Simulation summary

* amorphous InGaZnO4 with a low mass density of 5.24 g cm⁻³, Ga atom (neighbours O at 1.82, 1.82 and 1.83 Å; H at 1.63 Å; nearest metal Zn at 2.66 Å; 1.63 Å from the defect) at interstitial H (charge -1; as H on metal; nearest metals Ga at 1.6 Å, Zn at 1.7 Å, In at 3.3 Å, Ga at 3.4 Å and In at 3.4 Å): LAK on r2SCAN geometries (remark: such values missed their lab check; a learned potential made the glass; usually not the lowest form at this charge; the sign means little, as η is near 1) ⁷¹Ga quadrupolar coupling constant C_Q -7.9 MHz, quadrupolar asymmetry 0.92
* amorphous In-Ga mixed oxide with a molar In-to-Ga ratio of 1:5, Ga atom (bonded to 4 O; 3.71 Å from the defect) at an O vacancy holding one H (charge -1; as H on metal; the missing O was bonded to 3 Ga; nearest metals Ga at 1.9 Å, Ga at 2.0 Å, Ga at 2.6 Å, Ga at 3.2 Å and Ga at 3.4 Å): HSE06 on r2SCAN geometries (remark: such values missed their lab check; a learned potential made the glass; metals trap two of the electrons, and in HSE06 such forms are almost never as stable as charge +1) ⁷¹Ga quadrupolar coupling constant C_Q -16.3 MHz
* In-Ga-Zn oxide (amorphous, 1:3:2 metal atomic ratio), Ga atom (bonded to 4 O at 1.85 to 1.88 Å), defect-free, quenched sample 5: DFT (r2SCAN) (remark: such values missed their lab check; a learned potential made the glass; the sign means little, as η is near 1) ⁷¹Ga quadrupolar coupling constant C_Q 11.9 MHz, quadrupolar asymmetry 0.92
* amorphous In-Ga-Zn oxide (In:Ga:Zn = 2:2:1), Ga atom (bonded to 6 O; 3.81 Å from the defect) at interstitial H (charge -1; as H on metal; nearest metals Ga at 1.7 Å, Zn at 1.8 Å, Zn at 2.7 Å, Ga at 3.0 Å and Ga at 3.1 Å): HSE06 on r2SCAN geometries (remark: such values missed their lab check; a learned potential made the glass; usually not the lowest form at this charge) ⁷¹Ga quadrupolar coupling constant C_Q -5.8 MHz
* amorphous In-Ga oxide (In:Ga = 1:2), Ga atom (bonded to 4 O; 3.07 Å from the defect) at an O vacancy holding two H (charge 0; as two H on metals; the missing O was bonded to 4 Ga; nearest metals Ga at 1.6 Å, Ga at 2.1 Å, Ga at 2.3 Å, Ga at 2.3 Å and Ga at 3.2 Å): HSE06 on r2SCAN geometries (remark: such values missed their lab check; a learned potential made the glass) ⁷¹Ga quadrupolar coupling constant C_Q -18.7 MHz
* amorphous Ga-Zn mixed oxide with a molar Ga-to-Zn ratio of 5:1, Ga atom (bonded to 4 O and 1 H; to 4 O without the defect; 2.10 Å from the defect) at interstitial H (charge -1; as H on metal; nearest metals Ga at 1.6 Å, Ga at 2.1 Å, Ga at 3.0 Å, Ga at 3.1 Å and Zn at 3.3 Å): HSE06 on r2SCAN geometries (remark: such values missed their lab check; a learned potential made the glass; usually not the lowest form at this charge; includes a lasting rearrangement of the glass; the sign means little, as η is near 1) ⁷¹Ga quadrupolar coupling constant C_Q -18.5 MHz
* amorphous Ga2O3, Ga atom (bonded to 4 O; to 5 O without the defect; 2.30 Å from the defect) at an O vacancy (charge +2; the missing O was bonded to 3 Ga; nearest metals Ga at 2.1 Å, Ga at 2.1 Å, Ga at 2.3 Å, Ga at 2.7 Å and Ga at 3.1 Å): HSE06 on r2SCAN geometries (remark: such values missed their lab check; a learned potential made the glass) ⁷¹Ga quadrupolar coupling constant C_Q 16.0 MHz
* In-Ga-Zn oxide (amorphous, 2:3:1 metal atomic ratio), Ga atom (bonded to 5 O; 3.30 Å from the defect) at interstitial H (charge -1; as a hydroxyl; nearest metals Zn at 2.5 Å, Ga at 2.6 Å, In at 2.8 Å, In at 2.9 Å and In at 3.0 Å): DFT (r2SCAN) (remark: such values missed their lab check; a learned potential made the glass; metals trap two of the electrons, and in HSE06 such forms are almost never as stable as charge +1; includes a lasting rearrangement of the glass) ⁷¹Ga quadrupolar coupling constant C_Q 17.2 MHz, quadrupolar asymmetry 0.39
* amorphous In-Ga-Zn oxide (In:Ga:Zn = 1:1:2), Ga atom (bonded to 4 O at 1.81 to 1.86 Å), defect-free, quenched sample 2: HSE06 on r2SCAN geometries (remark: such values missed their lab check; a learned potential made the glass) ⁷¹Ga quadrupolar coupling constant C_Q 12.4 MHz
* amorphous In-Ga-Zn oxide (In:Ga:Zn = 1:2:1), Ga atom (bonded to 4 O at 1.84 to 1.89 Å), defect-free, quenched sample 2: r2SCAN with semicore states (remark: such values missed their lab check; a learned potential made the glass) ⁷¹Ga quadrupolar coupling constant C_Q 14.7 MHz
* amorphous In-Ga mixed oxide with a molar In-to-Ga ratio of 1:1, Ga atom (bonded to 4 O at 1.81 to 1.97 Å), defect-free, quenched sample 3: HSE06 on r2SCAN geometries (remark: such values missed their lab check; a learned potential made the glass) ⁷¹Ga quadrupolar coupling constant C_Q 30.8 MHz
* amorphous Ga-Zn mixed oxide with a molar Ga-to-Zn ratio of 1:1, Ga atom (bonded to 4 O at 1.76 to 1.96 Å), defect-free, quenched sample 2: LAK on r2SCAN geometries (remark: such values missed their lab check; a learned potential made the glass) ⁷¹Ga quadrupolar coupling constant C_Q 27.0 MHz
* amorphous In-Ga-Zn oxide (In:Ga:Zn = 1:3:6), Ga atom (bonded to 4 O; 3.08 Å from the defect) at an O vacancy (charge +2; the missing O was bonded to 1 Ga and 3 Zn; nearest metals Zn at 2.0 Å, Zn at 2.5 Å, Zn at 2.7 Å, Ga at 2.8 Å and Ga at 3.1 Å): LAK on r2SCAN geometries (remark: such values missed their lab check; a learned potential made the glass; includes a lasting rearrangement of the glass) ⁷¹Ga quadrupolar coupling constant C_Q 25.3 MHz
* In-Ga-Zn oxide (amorphous, 4:2:3 metal atomic ratio), Ga atom (neighbours O at 1.86, 1.87 and 1.88 Å; H at 1.56 Å; nearest metal In at 3.07 Å; 1.56 Å from the defect) at an O vacancy holding two H (charge 0; as two H on metals; the missing O was bonded to 2 In and 2 Ga; nearest metals Ga at 1.7 Å, Ga at 2.2 Å, In at 2.4 Å, In at 2.4 Å and Zn at 3.6 Å): DFT (r2SCAN) (remark: such values missed their lab check; a learned potential made the glass; the sign means little, as η is near 1) ⁷¹Ga quadrupolar coupling constant C_Q -19.3 MHz, quadrupolar asymmetry 0.96